Calculated properties

Task: estimate the HSE06 at r2SCAN's lattice result for C on N's site next to Mg on B's site in BN (F-43m) (charge -1, C3v symmetry).
Answer: mean distance from C to 3 B neighbours (for the defect's C) 1.533 Å